Computed values

[HSE06] V5Ru6Zn (space group Cmmm), (010) surface, 6.3 Å film: theoretical band gap = 0.00 eV
[HSE06] FrNaLiP (space group Pmn21): theoretical band gap = 0.94 eV
[MS1] Hf₄FeGa (space group P4/mcc): theoretical band gap = 0.00 eV
[LDA] Rb3TcO4 (space group I-42m): theoretical band gap = 0.68 eV